Simulation summary

According to the Boltzmann equation for a metal (r²SCAN, scaled by Ziman's formula, with PBEsol's spin-orbit correction), Pt$_{5}$Te$_{6}$ (space group R$\bar{3}$m, rhombohedral) (spin-orbit: if heavy) has a phonon-limited resistivity at 77 K by Ziman's formula in r2SCAN, with any correction for spin-orbit coupling of 5.26 μΩ cm.
According to r²SCAN, WRe$_{8}$C (space group P3m1, trigonal) has a density of 20.15 g/cm³, an energy above competing phases of 41 meV/atom, a cohesive energy of 7.59 eV/atom and a states at Fermi level of 0.61 per eV per atom.
According to r²SCAN, with independent particles, Hf$_{3}$W$_{2}$Si$_{3}$B (space group P6$_{3}$/mcm, hexagonal) has a film's extinction coefficient k at 365 nm of 2.54 and a film's refractive index n at 365 nm of 2.84.
At the r²SCAN level, La4PtGa12 (space group Im-3m) shows a volume of 20.5 Å³/atom.